Calculated properties

[r2SCAN meta-GGA] Fe7Ni3 in C2/m, (100) facet, 6.3 Å thin film (remark: doubtful): spin polarisation near the Fermi level = -68.34 %
[LAK] Mg7TiH16 in Fm-3m, neutral magnesium vacancy (site 1 of 2), simulation box of 24 atoms (remark: doubtful): spin polarisation near the Fermi level = 52.62 %
[MGGAC] CoNi3Cu2, slab model of the (0001) surface, approximately 12 Å thick, with Pt on the outermost Ni sites (remark: doubtful): spin polarisation near the Fermi level = -57.33 %
[AM05] NiAl2O4 spinel: spin polarisation near the Fermi level = -99.85 %, largest spin moment on one atom = 1.590 μB
[DFT (PBEsol)] RhCo, (110) film, about 9 Å thick ({100} on the underlying cubic axes), with Ni for the outermost Co: spin polarisation near the Fermi level = -12.87 %, largest spin moment on one atom = 1.814 μB
[r2SCAN meta-GGA] Ti5Mn4Co in P4/mmm, neutral cobalt vacancy, simulation box of 40 atoms (remark: doubtful): spin polarisation near the Fermi level = -56.07 %
[HSE12s] Mg4MnPd5 in P4/mmm, (110) facet, 6.4 Å thin film (remark: not the ground state): spin polarisation near the Fermi level = -2.18 %, largest spin moment on one atom = 4.645 μB
[r2SCAN meta-GGA] BaYCo4P4 in P4/mmm, neutral nitrogen interstitial, simulation box of 40 atoms: spin polarisation near the Fermi level = 12.59 %, net spin moment of the cell = 10.1 μB, largest spin moment on one atom = 0.728 μB